Simulation summary

PET-OMat-S (machine-learned potential) predicts that monoclinic In8Al4P6Sb5As (Cm) has an E_form of -0.19 eV/atom.
DFT (LDA) gives CaCr2B6 (Immm) (remark: doubtful: it includes the strain energy of another functional's geometry) an E_form of -0.50 eV/atom.
DFT-PBEsol predicts that orthorhombic Cu10Al3ZnGa2 (Amm2) has an E_form of -0.15 eV/atom.
r2SCAN+rVV10 predicts that tetragonal Mg7ScRh2Ag6 (I4mm) has an E_form of -0.33 eV/atom.